Within r2SCAN+rVV10, the etch step Cl2(g) → Cl (on 1 S) + Cl (on 1 Zn) (Cl2 breaking its Cl-Cl bond) on bare ZnS(110) (zinc-blende phase) (1.22 nm² supercell) (remark: not checked against measurements; no saddle was found; the barrier from the intact adsorbed state is unknown) is found to have an activation energy referenced to the starting configuration of the path of 0.00 eV.

The reaction GeH3SiH3(g) + H* → GeH3* + SiH4(g) (exchange with a surface group; the molecule's Ge atom gives one of its own H atoms to the leaving group, and takes the surface's) at a surface Ge atom on H-covered Ge(111) (1.25 nm² cell) was studied in ωB97M-V//r2SCAN+rVV10 with a CCSD(T) cluster correction (remark: not checked against measurements), where its Ea (relative to the adsorbed state) equals 1.60 eV, its apparent activation energy (TS relative to the separated reactants) equals 1.31 eV, its reverse activation energy from the adsorbed products equals 1.98 eV and its overall energy barrier including desorption (largest rise from any state to a later one) equals 1.60 eV.

Within rev-vdW-DF2//r2SCAN+rVV10, the reaction O-GaEt2* + H2O2 → O-GaEt(OEt)* + H2O (oxidant's insertion; following O-H* + GaEt3 → O-GaEt2* + C2H6; the grafted Ga is bonded to one O and one OH of the surface) on β-phase Ga₂O₃(010) surface after hydroxylation, with areal densities of 5.8 nm⁻² for terminal OH and 5.8 nm⁻² for bridging OH (1.37 nm² supercell) (remark: not checked against measurements; a higher saddle may lie on the way; a lower path may exist; a structure isn't fully relaxed; the barrier may be largely the molecule's release from another site) is found to have an Ea (relative to the adsorbed state) of 1.06 eV, an apparent activation energy (TS relative to the separated reactants) of 0.09 eV and a reverse activation energy from the adsorbed products of 4.73 eV.

The reaction O-H* + O-Ta(NtBu)(NMe2)2* → (O)2Ta(NtBu)(NMe2)* + HNMe2 (later ligand exchange; following O-H* + Ta(NtBu)(NMe2)3 → O-Ta(NtBu)(NMe2)2* + HNMe2; the grafted Ta is bonded to one O of the surface) on amorphous SiO2 with 4.1 OH per nm² (1.45 nm² cell) was studied in r2SCAN+rVV10 (remark: this method missed its lab check on barriers; may be largely strain; one patch of a glass that a learned potential made), where its activation energy Ea equals 0.41 eV, its reverse activation energy relative to the adsorbed products equals 0.80 eV and its overall energy barrier including desorption (largest rise from any state to a subsequent one) equals 0.80 eV.

Within r2SCAN+rVV10, the reaction Cl* + H* → HCl(g) (recombinative desorption) at two bonded surface atoms (In-Cl and P-H) on otherwise adsorbate-free InP(110) surface (1.47 nm² supercell) (remark: this method missed its lab check on barriers) is found to have a forward activation energy of 1.35 eV, a reverse activation energy from the adsorbed products of 0.18 eV and an overall energy barrier including desorption (largest rise from any state to a later one) of 1.53 eV.

Within PBE0-D3(BJ) on r2SCAN+rVV10 geometries, the reaction Al-O + HF → Al-F + H-O of one molecule with one Al-O bond in non-crystalline MgAl₂O₄ (attack on Al with 4 O ligands, at one bond of length 1.76 Å selected for a low TS, leaving O attached to 2 Al and 1 Mg at 109° and 151° relative to the bond) (remark: barely checked against measurements; a learned potential made the glass; other bonds change too; probably about 0.2 eV too low, to judge by coupled cluster on molecules; the search is unsure in glasses with a metal; includes the molecule's move from another atom, where it may react more easily; the attacked bond doesn't fully break; a higher saddle may lie on the way) is found to have an activation energy relative to the molecule's lowest-energy state next to the bond of 0.11 eV.

The reaction O-H* + AlMe3 → O-AlMe2* + CH4 (first ligand exchange) on amorphous Al₂O₃ with 7.2 OH/nm² (1.11 nm² supercell) was studied in RPBE//r2SCAN+rVV10 (remark: r2SCAN+rVV10 missed its lab check on barriers; one patch of a glass that a learned potential made), where its Ea (relative to the adsorbed state) equals 0.39 eV, its apparent activation energy (TS relative to the separated reactants) equals -0.35 eV and its reverse activation energy from the adsorbed products equals 1.82 eV.

Within r2SCAN on r2SCAN+rVV10 geometries, the reaction W-O + H2S → W-SH + H-O of one molecule with one W-O bond in non-crystalline WO₃ (one representative site, d(W–O) = 2.02 Å, ∠W–O–W = 170°, attacked W bound to 5 O, leaving O to 2 W) (remark: barely checked against measurements; a learned potential made the glass; other bonds change too; its cells are open ones, with large voids; probably about 0.2 eV too low, to judge by coupled cluster on molecules; the search is unsure in glasses with a metal; the attacked bond doesn't fully break) is found to have an activation energy relative to the molecule's lowest-energy state next to the bond of 1.17 eV.

Within HSE06-D3(BJ)//r2SCAN+rVV10, the ligand transfer F* + Al(C2H5)3 → C2H5* + AlF(C2H5)2, which hands C2H5 to a top Zr atom (originally bonded to 6 F) on beta-ZrF₄ (100) (1.54 nm² supercell) (remark: r2SCAN+rVV10 missed its lab check on barriers; a higher saddle may lie on the way; a lower path may exist) is found to have an activation energy Ea, referenced to the adsorbed state of 0.07 eV, an energy of the transition state relative to the isolated reactants of -0.79 eV and a reverse activation energy from the adsorbed products of 0.97 eV.

Within r2SCAN+rVV10, the ligand transfer F* + B(CH3)3 → CH3* + BF(CH3)2, which hands CH3 to a top Al atom (originally bonded to 5 F) on 5-coordinate surface site on α-AlF₃(011̄2) (1.92 nm² supercell) (remark: this method missed its lab check on barriers) is found to have an activation energy Ea, referenced to the adsorbed state of 0.67 eV, an energy of the transition state relative to the isolated reactants of -0.07 eV, a reverse activation energy from the adsorbed products of 0.10 eV and an overall barrier including desorption (largest rise from any state to a later one) of 1.99 eV.

Within HSE06-D3(BJ)//r2SCAN+rVV10, the reaction NH2* → NH* + H* (decomposition of an adsorbed fragment; the group's H moves to a surface C atom that is bonded to its site) at the two atoms of one dimer (C-NH2 and bare C) on 2×1-reconstructed diamond(001) surface, otherwise fully H-terminated (1.01 nm² supercell) (remark: r2SCAN+rVV10 missed its lab check on barriers) is found to have a reaction barrier referenced to the starting point of the path of 1.60 eV and a reverse barrier of 1.84 eV.

The reaction Si-N + HCl → Si-Cl + H-N of one molecule with one Si-N bond in amorphous Si4O5N2 (at one 1.62 Å bond picked for a low transition state, with the attacked Si bonded to 4 N, and the leaving N to 2 Si at an angle of 142° to the bond) was studied in PBE0-D3(BJ) on r2SCAN+rVV10 geometries (remark: barely checked against measurements; a learned potential made the glass; probably about 0.2 eV too low, to judge by coupled cluster on molecules; next to no barrier is left with zero-point energy; the attacked bond doesn't fully break), where its activation energy relative to the molecule's lowest-energy state next to the bond equals 0.06 eV.

Within ωB97M-V//r2SCAN+rVV10 with a CCSD(T) cluster correction, the reaction SiH3* + H* → SiH2* + H2(g) (elimination from an adsorbed fragment; the group's H leaves with the other site's H) at an atom of a step's edge and a top atom bonded to it (C-SiH3 and Si-H) on otherwise H-terminated 4H-SiC(0001) with bilayer steps (2.62 nm² supercell) (remark: not checked against measurements) is found to have a reaction barrier referenced to the starting point of the path of 3.48 eV and a reverse activation energy from the adsorbed products of 1.49 eV.

The reaction Al-N + NH3 → Al-NH2 + H-N of one molecule with one Al-N bond in non-crystalline Al₃O₃N (at a representative 1.91 Å Al–N bond, with the attacked Al coordinated by 1 O and 3 N, and the leaving N by 4 Al at 87°, 113° and 114° to that bond) was studied in PBE0-D3(BJ) on r2SCAN+rVV10 geometries (remark: barely checked against measurements; a learned potential made the glass; other bonds change too; probably about 0.2 eV too low, to judge by coupled cluster on molecules; the search is unsure in glasses with a metal; includes the molecule's move from another atom, where it may react more easily; the attacked bond doesn't fully break), where its activation energy relative to the molecule's lowest-energy state next to the bond equals 1.50 eV.

The ligand transfer F* + TiBr4 → Br* + TiFBr3, which hands Br to a top Li atom (originally bonded to 5 F) on LiF(100) surface (1.18 nm² supercell) was studied in r2SCAN+rVV10 (remark: this method missed its lab check on barriers; a lower path may exist; the products lie above the transition state; the saddle covers only part of the step), where its activation energy referenced to the starting configuration of the path equals 0.13 eV, its energy of the transition state relative to the isolated reactants equals -0.32 eV and its overall barrier including desorption (largest rise from any state to a later one) equals 0.64 eV.

The reaction NH3(g) + C2H5* → NH2* + C2H6(g) (exchange with a surface group; the molecule's H atom bonds to the surface group's C atom, and the rest of the molecule stays on the surface) at a surface Ga atom on otherwise adsorbate-free GaN(101̄0) surface (co-adsorbed H on an adjacent N, slab supercell with 1.32 nm² surface area per side) was studied in ωB97M-V//r2SCAN+rVV10 (remark: not checked against measurements), where its Ea (relative to the adsorbed state) equals 1.81 eV, its apparent activation energy (TS relative to the separated reactants) equals 0.15 eV and its reverse activation energy from the adsorbed products equals 0.38 eV.

Within HSE06-D3(BJ)//r2SCAN+rVV10, the reaction Sb(CH3)3(g) → Sb(CH3)2* + CH3* (dissociative adsorption) at two atoms of one trimer (bare As and bare As) on clean (2×2)-reconstructed GaAs(111)B surface (1.66 nm² supercell) (remark: r2SCAN+rVV10 missed its lab check on barriers; a lower path may exist) is found to have an Ea (relative to the adsorbed state) of 2.68 eV, an apparent activation energy (TS relative to the separated reactants) of 1.85 eV and a maximum uphill energy along the reaction pathway, from any state to any later one of 2.68 eV.

Within HSE06-D3(BJ)//r2SCAN+rVV10, the reaction GeH3C4H9(g) → GeH2C4H9* + H* (dissociative adsorption) at neighbouring atoms of two dimers in one row (bare Si and bare Si) on (2×1) Si(001) at zero adsorbate coverage (cell area 2.36 nm²) (remark: r2SCAN+rVV10 missed its lab check on barriers; a state with two lone dangling bonds may have a lower, spin-polarized form) is found to have a forward barrier from the adsorbed state of 0.47 eV, a ΔE‡ relative to separated reactants of -0.51 eV, a reverse barrier of 2.01 eV and a maximum cumulative rise in energy from any state to a later one on the reaction profile, net of any dips of 0.47 eV.

Within rev-vdW-DF2//r2SCAN+rVV10, the etch step (*Ge)(*Si)GeCl2 + HCl(g) → (*Ge)GeCl3 + *SiH (HCl breaking the Ge-Si back bond; once the site has reacted with 1 HCl) on Si0.5Ge0.5(100)-(2×1), with one Cl on each dimer atom (at the Ge that starts bonded to Cl at 2.17, Cl at 2.18, Si at 2.41 and Ge at 2.45 Å, whose 2.41 Å bond breaks, 1.22 nm² cell) (remark: r2SCAN+rVV10 missed its lab check on barriers; a lower path may exist; includes the strain of a crowded layer; one random arrangement of the alloy) is found to have a forward barrier from the adsorbed state of 1.58 eV, an E(TS) − E(separated reactants) of 1.39 eV, a reverse barrier of 1.78 eV and a largest energy rise from any state to a later one on the reaction profile (overall barrier) of 1.58 eV.

The reaction AsH3(g) + Cl* → AsH2* + HCl(g) (exchange with a surface group; the molecule's H atom bonds to the surface group's Cl atom, and the rest of the molecule stays on the surface) at a surface Al atom on otherwise adsorbate-free AlSb(110) surface (co-adsorbed H on an adjacent Sb, slab supercell with 1.61 nm² surface area per side) was studied in ωB97M-V//r2SCAN+rVV10 (remark: not checked against measurements; a lower path may exist; no saddle was found; the barrier may be largely the molecule's release from another site), where its Ea (relative to the adsorbed state) equals 2.26 eV.

The reaction B-N + H2S → B-SH + H-N of one molecule with one B-N bond in non-crystalline sp² BN (for the bond with the lowest-lying transition state identified) was studied in r2SCAN+rVV10 (remark: barely checked against measurements; the glass is a bond-switching model; probably about 0.2 eV too low, to judge by coupled cluster on molecules), where its activation energy relative to the molecule's lowest-energy state next to the bond equals 0.64 eV.

Within RPBE//r2SCAN+rVV10, the etch step (*Br)2(*O)2(*OH)Zn → the surface without it + ZnBr2(g) (ZnBr2 leaving; once the site has reacted with 2 HBr) on bare (101̄0) surface of wurtzite ZnO (1.34 nm² supercell) (remark: not checked against measurements; it's only for a move to another site; the saddle may be that of another motion) is found to have a barrier height of 1.12 eV, a reverse activation energy from the adsorbed products of 1.25 eV and an overall barrier including desorption (largest rise from any state to a later one) of 1.46 eV.

Within RPBE//r2SCAN+rVV10, the reaction WF6 → WF5* + F* (dissociative adsorption) on bare Pt(111) (1.07 nm² cell) (remark: r2SCAN+rVV10 missed its lab check on barriers; a higher saddle may lie on the way; its electronic state is in doubt) is found to have an Ea (relative to the adsorbed state) of 1.81 eV, an apparent activation energy (TS relative to the separated reactants) of 2.11 eV, a reverse barrier of 0.25 eV and a maximum uphill energy along the reaction pathway, from any state to any later one of 2.11 eV.

Within HSE06-D3(BJ)//r2SCAN+rVV10 with a CCSD(T) cluster correction, the etch step (*N)3Si(NH2) + HCl(g) → (*N)3SiCl + NH3(g) (HCl replacing NH2) on amorphous Si₃N₄ surface terminated with 4.3 NH₂ and 4.3 NH per nm² (initial d(Si-N) = 1.72, 1.75, 1.77, 1.77 Å at the reacting Si, 1.72 Å bond broken, cell area 1.16 nm²) (remark: r2SCAN+rVV10 missed its lab check on barriers; a higher saddle may lie on the way; its edge-sharing tetrahedra may be unusually reactive; one patch of a glass that a learned potential made; one site of one small amorphous model; the saddle covers only a later part of the step; the surface is metastable, as it has a lower form) is found to have a forward barrier from the adsorbed state of 1.85 eV and an E(TS) − E(separated reactants) of 0.65 eV.

The reaction Si-O + NH3 → Si-NH2 + H-O of one molecule with one Si-O bond in amorphous Hf2Si2O5N2 (mean over 3 typical bonds) was studied in rev-vdW-DF2 on r2SCAN+rVV10 geometries (remark: barely checked against measurements; a learned potential made the glass; probably about 0.2 eV too low, to judge by coupled cluster on molecules; the search is unsure in glasses with a metal; a higher saddle may lie on the way; includes the molecule's move from another atom, where it may react more easily; at some sites a higher saddle may lie on the way), where its activation energy relative to the molecule's lowest-energy state next to the bond equals 1.90 eV.

The reaction Si-H + NH3 → Si-NH2 + H2 of one molecule with one Si-H bond in H₁₂Si₁₀₈ model of a-Si:H with 10% H (cleaving one typical 1.5 Å bond, attacked Si center with r_Si–H = 1.50 Å and r_Si–Si = 2.30/2.32/2.32 Å, leaving H coordinated by 1 Si) was studied in rev-vdW-DF2 on r2SCAN+rVV10 geometries (remark: barely checked against measurements; a learned potential made the glass; other bonds change too; probably about 0.2 eV too low, to judge by coupled cluster on molecules; the highest of 2 saddles; includes the molecule's move from another atom, where it may react more easily), where its activation energy relative to the molecule's lowest-energy state next to the bond equals 1.41 eV.

Within r2SCAN+rVV10, the reaction O-H* + Zr(NMe2)4 → O-Zr(NMe2)3* + HNMe2 (first ligand exchange) on hydroxylated anatase TiO₂(001) (4.7 terminal OH nm⁻²) (1.28 nm² supercell) (remark: this method missed its lab check on barriers; no saddle was found) is found to have a reaction barrier referenced to the starting point of the path of 0.00 eV.

Within RPBE//r2SCAN+rVV10, the reaction CH3* + H* → CH4(g) (recombinative desorption) at two top atoms that face each other across a trough (Al-CH3 and As-H) on otherwise bare AlAs(110) surface (cell area 1.36 nm²) (remark: r2SCAN+rVV10 missed its lab check on barriers) is found to have an activation energy Ea of 1.12 eV and a reverse activation energy relative to the adsorbed products of 1.83 eV.

The reaction O-H* + SnBr4 → O-SnBr3* + HBr (first ligand exchange) on OH-covered bixbyite In₂O₃(111), bridging OH site density 3.4 per nm² (1.78 nm² supercell) was studied in r2SCAN+rVV10 (remark: this method missed its lab check on barriers; a lower path may exist; the saddle may be that of another motion), where its activation energy from an intermediate equals 1.86 eV, its apparent activation energy (TS relative to the separated reactants) equals -0.53 eV, its activation energy of the reverse reaction starting from an intermediate equals 1.06 eV and its overall energy barrier including desorption (largest rise from any state to a later one) equals 2.29 eV.

Within r2SCAN+rVV10, the reaction Si-O + NH3 → Si-NH2 + H-O of one molecule with one Si-O bond in non-crystalline TiSi₂O₆ (one representative site, d(Si–O) = 1.63 Å, ∠Si–O–Si = 126°, attacked Si bound to 4 O, leaving O to 2 Si) (remark: barely checked against measurements; a learned potential made the glass; other bonds change too; probably about 0.2 eV too low, to judge by coupled cluster on molecules; the search is unsure in glasses with a metal; includes the molecule's move from another atom, where it may react more easily) is found to have an activation energy relative to the molecule's lowest-energy state next to the bond of 2.35 eV.

Within rev-vdW-DF2//r2SCAN+rVV10, the reaction AlCl3 → AlCl2* + Cl* (dissociative adsorption) on unpassivated Al(111) surface (1.10 nm² supercell) (remark: r2SCAN+rVV10 missed its lab check on barriers) is found to have an Ea (relative to the adsorbed state) of 0.38 eV, an apparent activation energy (TS relative to the separated reactants) of -0.87 eV and a reverse barrier of 0.04 eV.

The ligand transfer F* + Si(CH3)3(NMe2) → NMe2* + SiF(CH3)3, which hands NMe2 to a top Hf atom (originally bonded to 5 F and 3 O) on m-HfO₂(1̄11) fluorinated to 18.3 F per nm² (1.31 nm² supercell) was studied in ωB97M-V//r2SCAN+rVV10 (remark: r2SCAN+rVV10 missed its lab check on barriers; a lower path may exist; the starting site has a lower form; the surface is metastable, as it has a lower form), where its activation energy Ea, referenced to the adsorbed state equals 1.24 eV, its energy of the transition state relative to the isolated reactants equals 0.53 eV, its reverse activation energy from the adsorbed products equals 0.75 eV and its overall barrier including desorption (largest rise from any state to a later one) equals 1.24 eV.